First-principles data

## amorphous Hf0.85Ta0.09Si0.06O2.04
r²SCAN+rVV10 results
remark: a learned potential made the glass
ρ: 9.065 g/cm³
modulus of elasticity: 145 GPa
mean number of nearest neighbours around a cation: 6.23
mean bond distance: 2.073 Å
energy of formation from the elements: -3.61 eV/atom

## amorphous Si0.38B0.25Al0.21Ge0.16O1.77
r²SCAN+rVV10 results
remark: a learned potential made the glass
ρ: 2.551 g/cm³
modulus of elasticity: 57.9 GPa
mean number of nearest neighbours around a cation: 3.81
mean bond distance: 1.622 Å
energy of formation from the elements: -2.66 eV/atom

## amorphous Ge0.05Sb0.46Te0.31Se0.18
r²SCAN+rVV10 results
remark: a learned potential made the glass
ρ: 5.759 g/cm³
modulus of elasticity: 23.2 GPa
mean coordination: 2.78
mean bond distance: 2.817 Å
energy of formation from the elements: -0.0234 eV/atom

## amorphous Al0.53Mg0.24Ca0.17B0.06O1.295
r²SCAN with HSE06's shift results
remark: a learned potential made the glass
calculated optical band gap (Tauc): 5.31 eV
index of refraction at 633 nm: 1.671